Q: What does HSE06@PBE give for fluorite CdF2 [Fm-3m] (+2.4% biaxial strain in the (001) plane)?
A: The calculated band gap is 4.93 eV.
When unstrained CdF2 (Fm-3m) is measured, the band gap is 8.0 eV (approximate).

Q: What does DFT (PBE) give for antifluorite Na2Se [Fm-3m] (+2% biaxial strain in the (001) plane)?
A: The calculated smallest direct gap is 1.910 eV.

Task: estimate the DFT (r2SCAN) result for WMoCSi [P3m1].
Answer: volume 12.5 Å³ per atom

Q: What does PET-OMat-S (machine-learned potential) give for WTa2Pt [P4/mmm]?
A: The shear modulus (Hill average) is 77.93 GPa, the Young's modulus (Hill average) is 210.6 GPa, the elastic constant C11 is 338.9 GPa, the elastic constant C12 is 154.6 GPa, the elastic constant C13 is 207.0 GPa and the elastic constant C33 is 308.5 GPa.

Q: What does DFT (PBEsol) give for TiCu2Al [P4mm]?
A: The lattice constant a is 2.919 Å, the lattice constant c is 6.289 Å, the density is 6.259 g/cm³ and the mean distance to the nearest neighbour is 2.525 Å.

Task: estimate the DFT (r2SCAN) result for AlB2-type MgB2 (+1.6% uniaxial strain along [0001], other dimensions held).
Answer: resistivity times mean free path, ρλ (in the basal plane) 8.574 10⁻¹⁶ Ω m², resistivity times mean free path, ρλ (along c) 12.04 10⁻¹⁶ Ω m², energy relative to the unstrained cell 2.046 meV/atom and uniaxial stress, positive in tension 4.106 GPa

Task: estimate the PET-OMat-S (machine-learned potential) result for Nb3Al5 [P4/mmm].
Answer: lowest optical phonon at the zone centre (negative if imaginary) 109.5 cm⁻¹

Q: What does AM05 give for MgGeN2 [P3m1]?
A: The volume is 12.3 Å³ per atom.